Task: estimate the PBEsol result for Al₁₀Co₂Cu₂Ir (P4mm, no. 99) (ε_biax = +1% in the (001) plane) (remark: doubtful).
Answer: out-of-plane strain normal to (001) -0.561 %

Task: estimate the PBEsol result for ScInO3 (R3c) (on the lattice of InGaO3) (remark: without LO-TO splitting).
Answer: top zone-centre optical mode 715 1/cm

Q: What does PBE give for CuPb4Se4S4 (R3m) (-1.2% biaxial strain in the (0001) plane)?
A: The V/N is 27.2 Å³ per atom.

Q: What does PET-OMat-S+D3(BJ) (machine-learned potential) give for S₄SnV (P3m1, no. 156) (ε_biax = -0.75% in the (0001) plane)?
A: The V/N is 19.7 Å³ per atom.

Task: estimate the PBE+D3(BJ) result for ordered Mg₀.₅Zn₀.₅O (Pmma, no. 51) (ε_biax = -2% in the (100) plane).
Answer: a 4.399 Å, b 3.420 Å, lattice constant c 5.886 Å, D_calc 4.564 g/cm3, mean nearest-neighbour distance 1.960 Å and min. O–1NN distance 1.952 Å

Q: What does SevenNet-l3i5 (machine-learned potential) give for CuO₆Zn₅ (P4̄m2, no. 115)?
A: The C44 is 49.98 GPa, the Voigt-Reuss-Hill Poisson ratio ν_VRH is 0.390, the longitudinal sound speed in the polycrystalline material is 5.596 km s⁻¹, the isotropic aggregate VS is 2.376 km s⁻¹ and the elastic-constant Debye temperature TD is 346.4 K.

Task: estimate the LDA result for MoSnTe₄ (P3m1, no. 156) (remark: doubtful: it includes the strain energy of another functional's geometry).
Answer: ΔEf 0.02 eV/atom

Task: estimate the LDA result for GeHfO₆Si (P2, no. 3) (remark: doubtful: it includes the strain energy of another functional's geometry).
Answer: ΔEf -2.80 eV/atom

Task: estimate the MACE-MPA-0 (machine-learned potential) result for HfO₆SnSr₂ (P4/m, no. 83) (remark: without LO-TO splitting).
Answer: top zone-centre optical mode 722 1/cm

Q: What does LDA give for Mg₃SeTe₂ (I4̄m2, no. 119)?
A: The electron band mass is 0.18 m_e.

Task: estimate the WC result for a two-dimensional crystal of Sb₂SeTe₂ (remark: doubtful).
Answer: IP 5.02 eV

Q: What does PBE give for L12 Fe₃Ni?
A: The near-Fermi-level density of states (DOS, window half-width ≈ 0.2 eV) is 1.108 states/eV per atom, the electron spin polarization in an energy window around EF is -73.51 % and the largest single-site spin moment (m_max) is 2.621 μ_B.